Relaxed structures from a DFT study of the reaction N-H* + N-Ta(NH2)4* → (N)2Ta(NH2)3* + NH3 (condensation; following N-H* + TaCl5 → N-TaCl4* + HCl and then N-TaCl4* + NH3 → N-TaCl3(NH2)* + HCl and then N-TaCl3(NH2)* + NH3 → N-TaCl2(NH2)2* + HCl and then N-TaCl2(NH2)2* + NH3 → N-TaCl(NH2)3* + HCl and then N-TaCl(NH2)3* + NH3 → N-Ta(NH2)4* + HCl; the grafted Ta is bonded to one N of the surface) on AlN(10-10), with one NH2 on each top Al and one H on each top N

They can include metastable forms and reference structures, such as a clean host or a free molecule. Learned potentials proposed many of the starting structures, and made any amorphous part.

A slab (Al48H40N63Ta), relaxed in r2SCAN+rVV10 with the first 72 atoms held:
152
Lattice="10.556 0 0 -4.6852 8.7729 0 0 0 30" pbc="T T F"
H 1.182 0.505 6
H 3.92 1.971 6
H 6.657 3.428 6
H -1.161 4.895 6
H 1.577 6.352 6
H 4.315 7.818 6
H 2.739 0.37 6.476
H 5.476 1.83 6.475
H 8.215 3.294 6.476
H 0.396 4.754 6.476
H 3.135 6.218 6.476
H 5.872 7.679 6.476
N 1.778 0.233 6.77
N 4.515 1.695 6.77
N 7.253 3.156 6.77
N -0.566 4.62 6.77
N 2.173 6.081 6.771
N 4.91 7.544 6.77
H 8.093 1.277 7.665
H 0.274 2.738 7.665
H 3.012 4.201 7.665
H 5.75 5.662 7.665
H -2.068 7.125 7.665
H 0.67 8.586 7.665
Al 1.391 0.721 8.49
Al 4.128 2.183 8.49
Al 6.866 3.645 8.49
Al -0.952 5.107 8.49
Al 1.786 6.569 8.49
Al 4.524 8.031 8.49
N 8.298 0.921 8.608
N 0.48 2.384 8.607
N 3.218 3.846 8.607
N 5.956 5.308 8.607
N -1.863 6.77 8.607
N 0.875 8.232 8.607
N 3.023 0.95 9.423
N 5.761 2.412 9.423
N -2.057 3.875 9.423
N 0.681 5.337 9.423
N 3.418 6.799 9.423
N -4.4 8.261 9.423
Al 6.633 0.752 9.457
Al 9.371 2.214 9.457
Al 1.553 3.676 9.457
Al 4.29 5.138 9.457
Al 7.028 6.6 9.457
Al -0.79 8.062 9.457
Al 0.003 0.001 11.213
N 6.924 0.212 11.232
Al 2.741 1.463 11.213
N -0.894 1.674 11.232
Al 5.479 2.925 11.213
N 1.844 3.136 11.232
Al -2.339 4.387 11.213
N 4.581 4.598 11.232
Al 0.398 5.849 11.213
N -3.237 6.06 11.232
Al 3.136 7.311 11.213
N -0.499 7.522 11.232
Al 5.278 0.001 12.131
N 1.648 0.214 12.116
Al 8.016 1.463 12.131
N 4.386 1.676 12.116
Al 0.198 2.925 12.131
N 7.124 3.138 12.116
Al 2.936 4.387 12.131
N -0.694 4.6 12.116
Al 5.673 5.849 12.131
N 2.043 6.062 12.116
Al -2.145 7.311 12.131
N 4.781 7.524 12.116
Al 1.37 0.731 13.907
N 8.297 0.945 13.915
Al 4.106 2.193 13.906
N 0.478 2.406 13.92
Al 6.844 3.658 13.905
N 3.213 3.867 13.922
Al -0.973 5.119 13.906
N 5.952 5.332 13.923
Al 1.765 6.579 13.905
N -1.865 6.793 13.921
Al 4.503 8.042 13.906
N 0.87 8.253 13.916
Al 6.648 0.734 14.808
N 3.014 0.942 14.811
Al -1.169 2.194 14.819
N 5.751 2.408 14.801
Al 1.569 3.653 14.826
N -2.066 3.868 14.804
Al 4.306 5.116 14.825
N 0.674 5.327 14.805
Al -3.509 6.582 14.825
N 3.412 6.788 14.802
Al -0.771 8.042 14.825
N -4.407 8.255 14.809
Al 10.535 0.024 16.583
N 6.931 0.218 16.58
Al 2.733 1.481 16.589
N -0.891 1.684 16.61
Al 5.46 2.94 16.58
N 1.847 3.136 16.621
Al -2.353 4.408 16.58
N 4.585 4.6 16.618
Al 0.382 5.867 16.579
N -3.224 6.068 16.616
Al 3.116 7.332 16.575
N -0.49 7.526 16.614
N 1.647 0.194 17.438
N 4.401 1.641 17.432
N 7.127 3.12 17.421
N -0.691 4.577 17.433
N 2.047 6.034 17.424
N 4.784 7.496 17.422
Al 8.017 1.44 17.525
Al 0.209 2.914 17.542
Al 5.696 5.836 17.54
Al 2.952 4.37 17.553
Al -2.118 7.297 17.551
Al 0.629 8.75 17.55
H 1.459 0.493 18.398
H 4.206 2.001 18.376
H 6.928 3.417 18.382
H -0.894 4.974 18.363
H 1.862 6.42 18.359
H 4.589 7.839 18.371
N 8.288 0.986 19.272
N 0.464 2.46 19.317
N 3.322 3.861 19.27
N 6.019 5.384 19.283
N -1.697 6.825 19.27
N 1.096 8.322 19.251
H 9.199 1.299 19.608
H 1.431 2.383 19.613
H 4.251 4.071 19.625
H 6.974 5.378 19.618
H -0.81 7.205 19.599
H 0.01 3.063 19.995
H 2.659 3.903 20.029
H 5.437 5.801 20.001
H -2.372 6.954 20.012
Ta 2.379 8.741 20.447
H 2.941 6.058 20.51
N 3.173 6.95 20.929
H 3.866 6.804 21.65
H 9.833 0.503 21.676
H 5.059 1.23 21.732
N 6.041 1.017 21.831
N 8.925 0.697 22.086
H 8.85 1.708 22.138
H 6.407 1.505 22.634
H 8.93 0.344 23.036

A slab (Al48H40N63Ta), relaxed in r2SCAN+rVV10 with the first 72 atoms held:
152
Lattice="10.556 0 0 -4.6852 8.7729 0 0 0 30" pbc="T T F"
H 1.182 0.505 6
H 3.92 1.971 6
H 6.657 3.428 6
H -1.161 4.895 6
H 1.577 6.352 6
H 4.315 7.818 6
H 2.739 0.37 6.476
H 5.476 1.83 6.475
H 8.215 3.294 6.476
H 0.396 4.754 6.476
H 3.135 6.218 6.476
H 5.872 7.679 6.476
N 1.778 0.233 6.77
N 4.515 1.695 6.77
N 7.253 3.156 6.77
N -0.566 4.62 6.77
N 2.173 6.081 6.771
N 4.91 7.544 6.77
H 8.093 1.277 7.665
H 0.274 2.738 7.665
H 3.012 4.201 7.665
H 5.75 5.662 7.665
H -2.068 7.125 7.665
H 0.67 8.586 7.665
Al 1.391 0.721 8.49
Al 4.128 2.183 8.49
Al 6.866 3.645 8.49
Al -0.952 5.107 8.49
Al 1.786 6.569 8.49
Al 4.524 8.031 8.49
N 8.298 0.921 8.608
N 0.48 2.384 8.607
N 3.218 3.846 8.607
N 5.956 5.308 8.607
N -1.863 6.77 8.607
N 0.875 8.232 8.607
N 3.023 0.95 9.423
N 5.761 2.412 9.423
N -2.057 3.875 9.423
N 0.681 5.337 9.423
N 3.418 6.799 9.423
N -4.4 8.261 9.423
Al 6.633 0.752 9.457
Al 9.371 2.214 9.457
Al 1.553 3.676 9.457
Al 4.29 5.138 9.457
Al 7.028 6.6 9.457
Al -0.79 8.062 9.457
Al 0.003 0.001 11.213
N 6.924 0.212 11.232
Al 2.741 1.463 11.213
N -0.894 1.674 11.232
Al 5.479 2.925 11.213
N 1.844 3.136 11.232
Al -2.339 4.387 11.213
N 4.581 4.598 11.232
Al 0.398 5.849 11.213
N -3.237 6.06 11.232
Al 3.136 7.311 11.213
N -0.499 7.522 11.232
Al 5.278 0.001 12.131
N 1.648 0.214 12.116
Al 8.016 1.463 12.131
N 4.386 1.676 12.116
Al 0.198 2.925 12.131
N 7.124 3.138 12.116
Al 2.936 4.387 12.131
N -0.694 4.6 12.116
Al 5.673 5.849 12.131
N 2.043 6.062 12.116
Al -2.145 7.311 12.131
N 4.781 7.524 12.116
Al 1.374 0.728 13.914
N 8.286 0.944 13.92
Al 4.11 2.199 13.905
N 0.475 2.405 13.923
Al 6.851 3.656 13.908
N 3.216 3.873 13.922
Al -0.972 5.118 13.907
N 5.952 5.325 13.922
Al 1.764 6.576 13.905
N -1.869 6.79 13.919
Al 4.501 8.044 13.902
N 0.873 8.251 13.919
Al 6.644 0.73 14.821
N 3.03 0.957 14.791
Al 9.385 2.187 14.822
N 5.76 2.409 14.813
Al 1.573 3.648 14.826
N -2.06 3.869 14.816
Al 4.308 5.118 14.822
N 0.674 5.324 14.808
Al 7.036 6.586 14.814
N 3.41 6.789 14.801
Al -0.78 8.053 14.806
N 6.135 8.249 14.788
Al 0.034 0.035 16.594
N 6.91 0.205 16.619
Al 2.697 1.458 16.602
N 9.641 1.672 16.608
Al 5.461 2.939 16.585
N 1.853 3.15 16.618
Al -2.337 4.405 16.591
N 4.591 4.603 16.625
Al 0.388 5.859 16.579
N -3.23 6.052 16.617
Al 3.134 7.337 16.569
N -0.501 7.508 16.593
N 1.637 0.234 17.393
N 4.402 1.648 17.431
N 7.137 3.119 17.443
N 2.061 6.051 17.423
Al -2.192 7.416 17.414
N 4.797 7.502 17.421
Al 8.026 1.423 17.538
Al 0.231 2.848 17.544
Al 2.949 4.369 17.544
N -0.668 4.56 17.455
Al 5.687 5.846 17.526
Al 0.582 8.745 17.525
H 4.573 7.914 18.339
H 4.192 2.001 18.372
H 6.997 3.398 18.414
H -0.778 4.85 18.429
H 1.883 6.416 18.363
N 8.183 0.802 19.252
N 0.41 2.495 19.339
N 3.166 3.842 19.285
N 5.984 5.455 19.344
N -2.129 7.114 19.347
N 0.615 8.131 19.269
H -2.645 7.988 19.513
H 0.549 1.518 19.566
H 5.636 4.541 19.62
H -2.812 6.365 19.558
H 7.371 0.392 19.701
H 2.401 3.284 19.661
H 8.768 1.253 19.939
H 5.479 6.107 19.941
H -0.245 2.897 19.995
H 3.573 4.407 20.014
H 1.349 5.114 20.069
Ta -0.341 7.242 20.474
N 0.553 5.481 20.59
H 0.317 4.798 21.298
H -2.56 5.332 21.461
H 4.726 0.631 22.023
N -2.033 5.993 22.028
N -0.394 8.493 22.03
H -2.708 6.688 22.332
H -1.723 5.499 22.859
H -0.726 8.282 22.959
